MgB2O4 (#4), N_O / r2SCAN, against HSE06's band edges / donor ionization energy ΔED from the conduction band edge: 7.19 eV / acceptor energy level EA measured from the top of the valence band: 3.40 eV / energy depth of the deepest N-related level: 3.40 eV
RbGaSe3 (Cc) / r2SCAN+rVV10 / formation energy from the elements: -0.9 eV/atom